First-principles data

HSE06 ΔSCF on r2SCAN+rVV10 geometries predicts that an F atom (in F4HO2W; bonded to W; accepting 2 H bonds from O; one of 4 alike) of the adsorbed product of the step O-WF5* + H2O2 → O-WF4(OOH)* + HF (earlier: WF6 binds at O-H and loses F as HF) on OH-terminated α-cristobalite SiO$_{2}$(101) bearing 4.9 single Si–OH groups per square nanometer (adsorbed at an areal density of 0.61/nm²) (remark: its lab check passed, but had no case like this; the product may have lower forms) has a F 1s binding energy (referenced to the vacuum level of the adsorbate-free surface, calibrated to one measured line) of 691.41 eV.
DD-RSH-CAM gives Mn on Li's site in ferroelectric LiTaO3 [R3c] (remark: this charge state isn't settled) a nearest-neighbour Mn–O distance, charge state 0 of 2.07 Å and a Mn off-site displacement, q = 0 of 0.03 Å.
r2SCAN on r2SCAN+rVV10 geometries gives an N atom (in C10H24N3W; bonded to 2 C and W) of the adsorbed product of the step O-H* + W(NtBu)2(NMe2)2 → O-W(NtBu)2(NMe2)* + HNMe2 on hydroxylated α-Al$_{2}$O$_{3}$ (0001) facet with bridge-bonded OH at a surface concentration of 15.3/nm² (adsorbed at an areal density of 0.73/nm²) (remark: the product may have lower forms) a ground-state Bader charge of N of -1.26 e, a QTAIM charge of N in the presence of the core hole, including the hole's charge of -1.20 e and a Bader electrons gained by the adsorbate upon core-hole creation (overestimates the charge transfer) of 0.17.
transition-state theory with Eckart tunneling on PBE0-D3(BJ)//ωB97X-D3(BJ) predicts that the gas-phase abstraction Sc(Me-amd)Cp2 + CH3 → Sc(CH3NC(CH3)NCH2)Cp2 + CH4 (Me-amd: N,N'-dimethylacetamidinate) (remark: not checked against measurements) has a log10 k$_{HPL}$ at 100 °C (k in cm³/molecule/s) of -15.6, a log10 k$_{HPL}$ at 200 °C (k in cm³/molecule/s) of -15.3, a log10 k$_{HPL}$ at 300 °C (k in cm³/molecule/s) of -15.1 and a log10 k$_{HPL}$ at 400 °C (k in cm³/molecule/s) of -14.9.
r2SCAN+rVV10//rev-vdW-DF2 predicts that the elementary step *SiH$_{2}$Cl$_{2}$ → *SiHCl$_{2}$ + *H on Si-terminated C54-TiSi$_{2}$(111) in the presence of 4.4 preadsorbed CH$_{3}$CH(CH$_{3}$)O per nm² (slab cell with a surface area of 1.36 nm²) (remark: the same calculation in rev-vdW-DF2 missed its lab check on clean surfaces' barriers; the layer has a lower arrangement that the search missed; the surface itself rearranges; counts from the reactant's rearranged layer; the top may be too high, as its layer is in a higher form than the reactant's; the search may have missed a lower arrangement of the layer; getting through the layer probably has a higher barrier) has an E$_{TS}$ relative to the gas-phase reactant of 0.89 eV.
ωB97M-V//PBE0-D3(BJ) predicts that the gas-phase reaction InBr3(py) → InBr3 + pyridine (py: pyridine) (remark: this method missed its lab check) has a ΔG (700 K, 1 bar) of 10 kJ/mol.
RPBE//rev-vdW-DF2 gives the formation of SiH$_{3}$SiH$_{2}$* and SiH$_{3}$* from Si$_{3}$H$_{8}$* on the Co/Si-terminated (100) facet of CoSi already carrying 13.7 Si adatoms per nm² (slab cell with a surface area of 1.17 nm²) a reverse barrier height, E$_{b}$,rev, from products at infinite separation on the surface of 2.82 eV and an E$_{TS}$ relative to the gas-phase reactant of 1.56 eV.
r2SCAN with half a core hole gives an O atom (neighbours Zn at 1.89 Å (which has 4 O), In at 2.13 Å (6 O), In at 2.19 Å (6 O), In at 2.23 Å (5 O)) in amorphous In-Zn-O with In:Zn = 5:1 (undefected host, quenched structure no. 5, broadening width 1 eV, energies corrected to reproduce the experimental peak in ZnO) (remark: not checked against measurements; a learned potential made the glass) a X-ray absorption cross-section σ at O K-edge peak 1 of 2 of 1.09 Mb and an absolute height of the 2nd of 2 peaks in the oxygen K-edge absorption spectrum of 1.03 Mb.
r2SCAN on HSE06 geometries predicts that the Hf$_{La}$–V$_{La}$ complex in A-lanthanum sesquioxide (charge -1, spin 1/2, about C1 symmetry, nucleus: O with 1 Hf at 2.09 Å, 1 O at 2.20 Å and 2 La at 2.41 to 2.56 Å, part of the defect, 2.2 Å from the atom with the most spin) (remark: this charge is never the stable one; not fully relaxed; in a test radical the isotropic part was over 25% off the all-electron value) has an isotropic hyperfine parameter a for ¹⁷O of -89.8 MHz and an anisotropic ¹⁷O hyperfine coupling constant b (A∥ = a + 2b) of -71.0 MHz.
HSE06-D3(BJ)//r2SCAN+rVV10 predicts that the reaction O-H* + O-TiCl3* → (O)2TiCl2* + HCl (later ligand exchange; following O-H* + TiCl4 → O-TiCl3* + HCl; the grafted Ti is bonded to one O and one OH of the surface) on a-InGaZnO$_{4}$ (6.9 OH/nm²) (A$_{cell}$ = 1.16 nm²) (remark: one patch of a glass that a learned potential made) has a position of the reacted slab's lowest empty electronic state relative to E$_{vac}$ after release of any product gas of -4.35 eV.
transition-state theory with Eckart tunneling on PBE0-D3(BJ)//ωB97X-D3(BJ) gives the ligand redistribution TiF$_{4}$(g) + GeH$_{4}$(g) → TiHF$_{3}$(g) + GeH$_{3}$F(g) (remark: not checked against measurements) a log10 k$_{HPL}$ at 100 °C (k in cm³/molecule/s) of -31.7, a log10 k$_{HPL}$ at 200 °C (k in cm³/molecule/s) of -27.6, a log10 k$_{HPL}$ at 300 °C (k in cm³/molecule/s) of -24.9 and a log10 k$_{HPL}$ at 400 °C (k in cm³/molecule/s) of -22.9.
r2SCAN+rVV10 gives an adsorbed Ag monomer on compressively strained Al(111) (3%, biaxial) a closest Al separation at the energetically most favourable adsorption site of 2.59 Å, a vertical adatom height in the most favourable adsorption site, referenced to the clean surface's outermost atom of 2.01 Å, a QTAIM (Bader) charge at the minimum-energy site of -0.84 e, an abs(m$_{s}$) of the adatom from Hirshfeld partitioning, lowest-energy adsorption site of 0.00 Bohr magnetons and a hcp-site energy referenced to the fcc site of 0.008 eV.
r2SCAN ΔSCF on HSE06 geometries gives a Si atom (bonded to 4 O at 1.60 to 1.64 Å; 6.1 Å from the defect's centre; 3.5 Å into the amorphous SiO2 from the other interface) at interstitial H (charge +1; 3.1 Å into the amorphous SiO2 from the interface) in a stack of model of the nitrided SiO$_{2}$–4H-SiC(11$\bar{2}$0) interface (remark: atoms' shifts narrowly missed their lab check; one small model of the interface; the frozen core made Si's shifts 12% too large in test molecules) a defect-induced shift in the Si 2p binding energy of the same atom of 0.48 eV.
transition-state theory with Eckart tunneling on PBE0-D3(BJ)//ωB97X-D3(BJ) gives the gas-phase ligand exchange Rh(EtCp)(CO)2 + AlH3 → RhH(CO)2 + AlH2(EtCp) (remark: not checked against measurements) a log10 k$_{HPL}$ at 100 °C (k in cm³/molecule/s) of -18.9, a log10 k$_{HPL}$ at 200 °C (k in cm³/molecule/s) of -16.3, a log10 k$_{HPL}$ at 300 °C (k in cm³/molecule/s) of -15.2 and a log10 k$_{HPL}$ at 400 °C (k in cm³/molecule/s) of -14.9.
optB86b-vdW on r2SCAN geometries gives the point defect Be$_{W}$ in tungsten silicide [I4/mmm] (element-rich limits at μ$_{i}$ = μ$_{i}$(pure element) or where a vacancy formation energy reaches zero, other compounds neglected) (remark: not checked against measurements; may not be converged with the cell's size) a heat of solution of bulk beryllium at the W-rich limit of 3.42 eV and a heat of solution of bulk beryllium at the Si-rich limit of 2.50 eV.
r2SCAN molecular dynamics predicts that one impact of a neutral 25 eV Ar atom on hydroxylated monoclinic HfO$_{2}$($\bar{1}$11) with 2.3 terminal OH and 2.3 bridging OH per nm², after 3.1 exchanges per nm² of OH for Cl (normal impact, aimed 0.1 Å from the top Hf atom, perpendicular distances of the path 1.87 Å to O level with the top and 0.10 Å to Hf 1.0 Å below the top, slab temperature 0 K, depth zero at the host's highest atom, positive into the slab, negative above) (remark: the total energy wasn't well conserved; one trajectory, not a mean) has a kinetic energy of the projectile at t = 36.8 fs of 3.77 eV, a kinetic energy of the projectile at t = 47 fs of 10.58 eV, a kinetic energy of the projectile at t = 56 fs of 10.98 eV, a kinetic energy of the projectile at t = 65 fs of 11.06 eV and a kinetic energy of the projectile at t = 74 fs of 11.05 eV.
r2SCAN predicts that an O atom (bonded to 2 Ga and 1 Zn; 3.87 Å from the defect) at an O vacancy (charge 0; the missing O was bonded to 2 Ga and 1 Zn; nearest metals Ga at 1.5 Å, Ga at 1.6 Å, Zn at 1.9 Å, Ga at 3.5 Å and Zn at 3.5 Å) in amorphous In-Ga-Zn oxide (In:Ga:Zn = 1:3:2) (remark: such values missed their lab check; a learned potential made the glass) has a ¹⁷O quadrupolar coupling constant C_Q of 5.70 MHz and an asymmetry parameter η of the electric field gradient tensor of 0.52.
rev-vdW-DF2 predicts that adsorbed SiHCl$_{3}$ on dmap-precovered (1.9 nm⁻²) Ni/Si-terminated NiSi(111) (1.54 nm² cell, dmap: 1-dimethylamino-2-propoxide) (remark: the layer has a lower arrangement that the search missed) has a longest Cl-Si bond length in the adsorbate of 2.06 Å and an intra-adsorbate Si–H bond length of 1.48 Å.
HSE06 on r2SCAN geometries gives a Zn atom (bonded to 4 O and 1 H; to 5 O without the defect; 2.21 Å from the defect) at an O vacancy holding two H (charge 0; as two H on metals; the missing O was bonded to 2 In and 2 Zn; nearest metals Zn at 2.0 Å, In at 2.1 Å, Zn at 2.5 Å, In at 2.7 Å and In at 3.4 Å) in amorphous In-Zn-O with In:Zn = 1:1 (remark: such values missed their lab check; a learned potential made the glass; the structure isn't a minimum in HSE06) a nuclear quadrupole coupling constant C_Q of ⁶⁷Zn of 21.2 MHz.
HSE06 on r2SCAN geometries predicts that an O atom (neighbours Ga at 2.03 Å (which has 4 O), Zn at 2.03 Å (4 O), In at 2.13 Å (4 O), In at 2.20 Å (6 O); 2.61 Å from the defect) at an O vacancy with one H 3.1 Å away (charge 0; as H on metal; the missing O was bonded to 2 In and 2 Ga; the metals nearest to the vacant site are Zn at 2.2 Å, In at 2.2 Å, In at 2.3 Å, In at 2.5 Å and Ga at 3.6 Å) in non-crystalline In–Ga–Zn oxide with [In]:[Ga]:[Zn] = 3:2:1 (remark: not checked against measurements; a learned potential made the glass; it may ionize in a larger cell; this form is never the stable one in HSE06) has an isotropic hyperfine interaction constant of the ¹⁷O nucleus of -54.9 MHz, a smallest-magnitude principal component of the oxygen-17 hyperfine interaction of -45.7 MHz, a ¹⁷O hyperfine coupling A$_{yy}$ (intermediate-magnitude principal value) of -46.0 MHz and a principal value of A(¹⁷O) with the largest magnitude of -73.1 MHz.
RPBE//r2SCAN+rVV10 predicts that the reaction H* + H* → H2(g) (recombinative desorption) at two bonded surface atoms (Ga-H and Bi-H) on GaAs (110) surface, otherwise clean (in-plane supercell area 1.35 nm²) (remark: r2SCAN+rVV10 missed its lab check on barriers) has a reaction barrier of 0.60 eV and a reverse barrier height with respect to the products in their adsorbed state of 1.31 eV.
HISS predicts that a Ge dangling bond (backed by two Ge and one O) with added SH near the interface of HfO2 on Ge(001) (0.3 Å into the Ge from interface 2, the lower (001) face of Ge against HfO2) (remark: one site in one model; the site was built around H, so may be tight; a lower structure may be missing; the passivant also bonds to other atoms; not checked against measurements) has a binding energy (bound if positive) w.r.t. the free SH radical, p-type limit with E$_{F}$ at the VBM of Ge of 2.03 eV.
r2SCAN predicts that a Ga atom (neighbours O at 1.84, 1.85 and 1.92 Å; nearest metal In at 2.98 Å; 1.63 Å from the defect) with the most spin in its sphere at an O vacancy with one H 2.9 Å away (charge 0; as H on metal; the missing O was bonded to 2 In, 1 Ga and 1 Zn; the metals nearest to the vacant site are Ga at 1.6 Å, In at 2.2 Å, In at 2.3 Å, Zn at 2.4 Å and Ga at 3.2 Å) in non-crystalline In–Ga–Zn oxide with [In]:[Ga]:[Zn] = 3:1:1 (remark: not checked against measurements; a learned potential made the glass; the structure isn't a minimum in HSE06; it may ionize in a larger cell; this method's Ga and In couplings were 30 to 70% too small in two measured radicals; the isotropic part lacks core polarization; this form is never the stable one in HSE06) has an A$_{iso}$(⁶⁹Ga) of 2487 MHz, a gallium-69 principal hyperfine value of least magnitude of 2415 MHz, a ⁶⁹Ga hyperfine tensor eigenvalue of second-largest magnitude of 2418 MHz and a principal value of A(⁶⁹Ga) with the largest magnitude of 2629 MHz.
optB88-vdW//rev-vdW-DF2 predicts that AlCl₃ on Al-terminated θ-CuAl₂(001) at an hfac precoverage of 2.2 per nm² (1.83 nm² cell, hfac: hexafluoroacetylacetonate) (remark: the same calculation in rev-vdW-DF2 missed its lab check on clean surfaces; the layer rearranges into a lower form than its reference; the search may have missed a lower arrangement of the layer; the clean surface's cell may differ in width) has an E$_{ads}$ − E$_{ads}$(clean surface), positive if weaker of 0.54 eV.
r2SCAN+rVV10 gives a free-standing (110) film of 6 cation layers cut from rutile (P42/mnm) SnO2 (2×1 cell, bare, doped with 2 In for Sn and 1 O vacancy per 43 Å² cell, dopants in the middle layers) (remark: not checked against measurements; the k-mesh can miss a band edge) a VBM depth below the mean vacuum level of the two faces of 7.76 eV, an average electron affinity (EA) of the top and bottom surfaces of 6.64 eV and a computed VBM–CBM gap (counting any surface states) of 1.1 eV.
HSE06 predicts that the Sc$_{Al}$–V$_{N}$ complex in w-aluminium nitride (charge 0, spin 1/2, about Cs symmetry, nucleus: N with 4 Al at 1.88 to 1.90 Å, 4.23 Å from the atom with the most spin, mean of 2 alike) has a ¹⁴N principal hyperfine coupling constant (smallest in magnitude) of 2.76 MHz, an intermediate-magnitude principal value of the ¹⁴N hyperfine tensor of 2.86 MHz, a largest-magnitude principal value of the ¹⁴N hyperfine tensor of 4.33 MHz and a core-polarization contribution to the ¹⁴N isotropic hyperfine coupling constant of -0.32 MHz.
r2SCAN+rVV10 gives an isolated Cr adatom on Cu(100) a nearest Cu neighbor distance in the transition-state geometry of the most favorable hop of 2.45 Å, an adatom height at the transition state of the easiest hop, relative to the clean surface's outermost atom of 2.00 Å, a Bader partial charge at the lowest-barrier hop's transition state of 0.46 e and an adatom spin moment magnitude (Hirshfeld) at the lowest-barrier hopping saddle point of 4.72 Bohr magnetons.
ωB97M-V/SMD//B3LYP-D4 predicts that the first intermediate in the aqueous cleavage of the Si-Si bond of Si(SiH3)(SnH3)(OH)-SiH3 (a cluster model of SiGeSn) by HF2⁻ (3 further explicit waters, etchant at 1 mol/L, associative path; at this point: adduct) has a WBI(Si–Si_leaving) of 0.95, an intrinsic atomic orbital partial charge on the central silicon atom of 0.95 e, a net atomic charge of the leaving Si from IAO population analysis of 0.33 e and a Wiberg bond order of the new Si–F bond of 0.48.
rev-vdW-DF2 predicts that an ordered monolayer of the phosphonic acid C12H27O3P (R-PO(OH)2 → RPO3* + H2, R = dodecyl) on bare Ni(111) (3.85 molecules per nm², 1 per cell) (remark: not checked against measurements; uncertain by about 0.2 μB) has a ΔM$_{spin}$ of the FM slab upon adsorption of 0.6 μB per molecule.
PBEsol on r2SCAN geometries gives the point defect Na$_{Ti}$ in titanium carbosilicide [P6$_{3}$/mmc] (energetically preferred site among the inequivalent ones) (remark: not checked against measurements) a Na impurity formation energy, referenced to bulk Na and bulk Ti of 4.95 eV.
r2SCAN+rVV10 gives HNMe2 adsorbed on hydroxylated monoclinic ZrO2(001), with 7.5 bridging OH per nm² (not dissociated, surface concentration 0.93E14 cm-2) a net charge of the adsorbed species by Bader partitioning of 0.07 e and a change in vacuum level on adsorption of -0.65 eV.
r2SCAN gives BAs (F-43m) with Se replacing 1.56% of the As atoms (5.7×10²⁰ cm⁻³) (periodic charge-neutral doping, pristine r2SCAN lattice constants, SOC not included) (remark: not checked against measurements) an E$_{F}$ − E$_{CBM}$ of 0.178 eV.